DFT results

We ran LAK on r2SCAN geometries on an O atom (bonded to 2 In and 2 Zn; 3.16 Å from the defect) at an O vacancy (charge +2; the missing O was bonded to 2 In and 1 Zn; nearest metals In at 2.1 Å, Zn at 2.2 Å, In at 2.3 Å, Zn at 2.9 Å and In at 2.9 Å) in amorphous In-Zn mixed oxide with a molar In-to-Zn ratio of 1:1 (remark: such values missed their lab check; a learned potential made the glass) and found that its oxygen-17 quadrupolar coupling C_Q is -2.86 MHz.
We ran BEEF-vdW on rev-vdW-DF2 geometries on an ordered monolayer of the sulfonic acid C10H5F17O3S (R-SO3H → RSO3* + H*, R = 1H,1H,2H,2H-perfluorodecyl, H* on a surface anion) on pristine (0001) face of the α polymorph of Al$_2$O$_3$ (2.04 molecules per nm², 2 per cell) (remark: not checked against measurements; a surface atom has sunk, which raises the work function, and another form may be as low) and found that its energy of reaction per attached molecule starting from the unfunctionalised substrate and the gas (negative if downhill) is -3.46 eV.